Calculated properties

Formula & Symmetry & Case & Method & Average volume per atom [Å^3/atom] \\
\hline
scandium nickel silicide (ScNi$_2$Si$_3$) & I4/mmm & - & GGA-PBE & 14.3 \\
PtNiGe2 & Pmc21 & +2.4% biaxial strain in the (001) plane & GGA-PBE & 15.6 \\